Crystal; Space group; Theory; Volume [Å3/atom]
orthorhombic Mg2Pd5Sn; Pbam, no. 55; r2SCAN meta-GGA; 15.8